First-principles data

Crystal  Symmetry  System  Method  Remark  Result
GaSeI  P21/m, #11  -  SCAN  doubtful: it includes the strain energy of another functional's geometry  formation energy from the elements -0.7 eV per atom
ordered Ca0.25Sr0.75S  P4/mmm, #123  -  PBEsol  -  static k value 12
BaLa2Cu  P4mm  on the lattice of BaLa2Ag  r2SCAN  -  mean nearest-neighbour (NN) spacing 3.376 angstrom; avg. NN distance at the Cu site (13 neighbors) 3.559 angstrom
MnZnS2  P-4m2  -  PBEsol+DMFT  -  maximum long-time d-shell magnetic moment in the paramagnetic phase 4.709 μ_B; maximum short-time (τ = 0) d-shell moment 4.740 μ_B